Simulation summary

* InPd5Mn2 (P4/mmm): r2SCAN crystal density 10.22 g/cm^3, E_hull (compound itself excluded from the hull) -1 meV atom⁻¹, cohesive energy of the solid 4.20 eV atom⁻¹, density of states at the Fermi energy 0.30 per eV per atom
* SnLiP (P6_3mc): r²SCAN+rVV10 crystal density 3.65 g/cm^3, E_hull (compound itself excluded from the hull) 100 meV atom⁻¹, cohesive energy of the solid 3.19 eV atom⁻¹
* GaNi8Pb7I8O48 (P1): HSE06 crystal density 6.57 g/cm^3, E_hull (compound itself excluded from the hull) 33 meV atom⁻¹
* ZnNdCsTe3 (Cmcm): HSE06 crystal density 5.16 g/cm^3, E_hull (compound itself excluded from the hull) -9 meV atom⁻¹; vs experiment: density 5.45 g/cm³ (orthorhombic, 153 K, calculated from X-ray cell)
* Zr3InN (Pm-3m): r2SCAN crystal density 7.30 g/cm^3, cohesive energy of the solid 5.81 eV atom⁻¹, density of states at the Fermi energy 0.814 per eV per atom
* Ag4Ta7SbF48 (P1): r²SCAN+D4 crystal density 5.25 g/cm^3, E_hull (compound itself excluded from the hull) -1 meV atom⁻¹
* A15 OsMo3 (Pm-3n): PBEsol crystal density 13.15 g/cm^3, E_hull (compound itself excluded from the hull) 27 meV atom⁻¹, density of states at the Fermi energy 0.93 per eV per atom; vs experiment: density 13.1 g/cm³ (approximate)
* Er2CaTe4 (P2/m): r²SCAN+rVV10 crystal density 6.25 g/cm^3, E_hull (compound itself excluded from the hull) 13 meV atom⁻¹; vs experiment: Er2CaTe4 (rhombohedral): density 6.22 g/cm³
* In9Ra19N9 (C2/m): r²SCAN+rVV10 crystal density 7.41 g/cm^3, E_hull (compound itself excluded from the hull) 18 meV atom⁻¹, cohesive energy of the solid 3.16 eV atom⁻¹, density of states at the Fermi energy 0.29 per eV per atom
* Ag2ZnGeTe2Se2 (C2): r²SCAN+rVV10 crystal density 5.87 g/cm^3, E_hull (compound itself excluded from the hull) 60 meV atom⁻¹, cohesive energy of the solid 3.04 eV atom⁻¹
* Y20Si11Sb (Amm2): r2SCAN crystal density 4.59 g/cm^3, E_hull (compound itself excluded from the hull) 3 meV atom⁻¹, cohesive energy of the solid 5.07 eV atom⁻¹, density of states at the Fermi energy 0.52 per eV per atom
* VPaO5 (Pbcm): r2SCAN crystal density 6.38 g/cm^3, E_hull (compound itself excluded from the hull) -28 meV atom⁻¹, cohesive energy of the solid 6.80 eV atom⁻¹
* AlGa14NiO24 (P1): r2SCAN crystal density 5.76 g/cm^3, E_hull (compound itself excluded from the hull) 22 meV atom⁻¹, cohesive energy of the solid 4.98 eV atom⁻¹
* AlZn2AgSe4 (I-42m): r²SCAN+rVV10 crystal density 5.17 g/cm^3, E_hull (compound itself excluded from the hull) 10 meV atom⁻¹, cohesive energy of the solid 3.39 eV atom⁻¹
* Mg2O5S (C2/m): r²SCAN+rVV10 crystal density 2.69 g/cm^3, E_hull (compound itself excluded from the hull) 65 meV atom⁻¹, cohesive energy of the solid 4.94 eV atom⁻¹
* GaTl2Ho5 (I4/mcm): r2SCAN crystal density 10.15 g/cm^3, E_hull (compound itself excluded from the hull) -2 meV atom⁻¹, density of states at the Fermi energy 0.48 per eV per atom
* CaSb4Te7 (P-3m1): r2SCAN crystal density 5.77 g/cm^3, E_hull (compound itself excluded from the hull) 19 meV atom⁻¹, cohesive energy of the solid 2.75 eV atom⁻¹
* NaCuZr2F11 (P-1): r²SCAN+U crystal density 3.78 g/cm^3, E_hull (compound itself excluded from the hull) 11 meV atom⁻¹
* In3Te2S2 (C2/m): r²SCAN+rVV10 crystal density 6.00 g/cm^3, E_hull (compound itself excluded from the hull) 74 meV atom⁻¹, cohesive energy of the solid 3.23 eV atom⁻¹, density of states at the Fermi energy 0.22 per eV per atom
* Sn3CuK (I4mm): r2SCAN crystal density 5.80 g/cm^3, E_hull (compound itself excluded from the hull) 24 meV atom⁻¹, cohesive energy of the solid 3.02 eV atom⁻¹, density of states at the Fermi energy 0.33 per eV per atom
* Pt7Rh16Ge (Cm): r2SCAN crystal density 15.04 g/cm^3, E_hull (compound itself excluded from the hull) 30 meV atom⁻¹, cohesive energy of the solid 5.50 eV atom⁻¹, density of states at the Fermi energy 1.39 per eV per atom
* rocksalt NbC, no spin: r2SCAN crystal density 7.74 g/cm^3, cohesive energy of the solid 7.66 eV atom⁻¹, density of states at the Fermi energy 0.35 per eV per atom; vs experiment: NbC (NaCl-type, Fm-3m): cohesive energy 8.145 eV per atom; NbC (fcc, Fm-3m): density 7.8 g/cm³ (pyrolytic deposit)
* InZn5La2 (Amm2): r2SCAN crystal density 7.02 g/cm^3, E_hull (compound itself excluded from the hull) 37 meV atom⁻¹, cohesive energy of the solid 2.62 eV atom⁻¹, density of states at the Fermi energy 0.36 per eV per atom
* V2FeAgO7 (P-1): r²SCAN+U crystal density 4.42 g/cm^3, E_hull (compound itself excluded from the hull) -3 meV atom⁻¹